β-Si$_{3}$N$_{4}$, C interstitial, charge +4, Cs symmetry, local vibrational mode: the 2nd highest of 2 by HSE06 at r2SCAN's lattice -> harmonic vibrational wavenumber 1424 cm-1
hydrolysis of the Si–N bond in the silicon nitride cluster model Si(OH)$_{3}$-NH$_{2}$ by water in aqueous solution, 3 further explicit waters, in pure water, associative path by LC-ωPBE-D3(BJ)/SMD//B3LYP-D4 (remark: this method missed its lab check; ωB97M-V's Si-N barriers are far below those from measured etch rates) -> maximum Gibbs energy rise from the reactants or any minimum to a later transition state at 25 °C 52.7 kJ mol⁻¹, log10 of the pseudo-first-order Eyring rate constant per bond in s⁻¹ at 25 °C in pure water 3.6
clean Si(001)-2×1, band of the rock of SiH3 bonded to C (mixed with the motion of the slab's own bonds; skeletal bend at C bonded to four Si; the lower in wavenumber of 2 such; one mode per cell) at the reacting site after the step SiH4(g) → SiH3* + H* (at the two atoms of one dimer (bare Si and bare C)), 2.4 nm² cell by r2SCAN+rVV10 (remark: the structure has an imaginary mode, so may not be a minimum; the product may have lower forms) -> portion of the band attributable to the stated motion 23 %
Ge-H scission by HF (aq., Ge(SiH$_{3}$)(OH)$_{2}$-H cluster for SiGe), 3 further explicit waters, etchant at 1 mol/L, direct path with no adduct by DLPNO-CCSD(T)/CBS//B3LYP-D4 plus ωB97M-V/SMD solvation (remark: this method missed its lab check; a lower path may exist; ωB97M-V's barriers for Ge and SiGe are far above those from measured etch rates) -> maximum Gibbs energy rise from the reactants or any minimum to a later transition state at 25 °C 132.7 kJ mol⁻¹, log10 of the pseudo-first-order Eyring rate constant per bond in s⁻¹ at 25 °C and 1 mol/L etchant -10.4
first intermediate along the pathway for aqueous Y–O cleavage by H$_{3}$PO$_{4}$ in Y$_{2}$O$_{3}$ modeled as the YCl$_{2}$(H$_{2}$O)-OY(OH)$_{2}$(H$_{2}$O) cluster, 3 further explicit waters, etchant at 1 mol/L, a path on which the metal first binds the new group; at this point: with the bond whole and a new group other than water on the metal by ωB97M-V/SMD//B3LYP-D4 -> Wiberg bond index of the Y–O bond to the leaving group 0.42, IAO atomic charge at the Y centre 1.20 e, IAO charge on the leaving O -0.81 e
HfReSi (#189), r2SCAN structure by PBEsol + Boltzmann transport with a constant mean free path (remark: not checked against measurements) -> transverse ordinary magnetoresistance Δρ/ρ$_{0}$ (three-axis mean, B × mean free path = 100 T·nm) 1.3 %, transverse ordinary magnetoresistance Δρ/ρ$_{0}$ (three-axis mean, B × mean free path = 1000 T·nm) 35 %, orbital Δρ/ρ (B ∥ I, three-axis average, Bℓ = 100 T nm) 0.73 %, orbital Δρ/ρ (B ∥ I, three-axis average, Bℓ = 1000 T nm) 12 %
non-crystalline Al$_{2}$O$_{3}$ with 7.2 surface OH groups per square nanometer, MoF6 adsorbed on a full inhibitor layer of ethanol (bound by EtOH + OH* → C2H5O* + H2O; 5.4 per nm²), less one molecule per cell,, 1.11 nm² cell, gas at 10 Pa by transition-state theory on HSE06-D3(BJ)//r2SCAN+rVV10 (remark: not checked against measurements; one patch of a glass that a learned potential made; the slab has a lower form; with estimated vibrations) -> log10 θ$_{eq}$ of the intact molecule at 400 °C, neglecting reactions -10.3
low-cristobalite SiO$_{2}$(101) (single-silanol coverage: 4.9 nm⁻²), band of the rock of CH3 bonded to N (mixed with the antisymmetric deformation of CH3 bonded to N; N-C stretch of CH3 bonded to N; the highest in wavenumber of 3 such; one mode per cell) at the reacting site after the step O-Hf(C5H5)(NMe2)2* → O-HfH(C5H5)(NMe2)* + MeN=CH2 (earlier: HfCp(NMe2)3 binds at O-H and loses NMe2 as HNMe2), 1.6 nm² cell by DFT (PBEsol) (remark: not checked against measurements; the product may have lower forms) -> IR band intensity per simulation cell (electric field along the surface normal) 13 km/mol